{"formula": "TiW", "sg": "Cmmm", "xc": "r²SCAN", "bandwidth of hyperbolic dispersion [eV]": 0.00, "C*ab": 6, "CIELAB lightness": 77.2, "a* (CIE 1976 L*a*b*)": 4, "b* component in CIE L*a*b* color space": 4, "lowest of the three principal plasma energies [eV]": 6.57}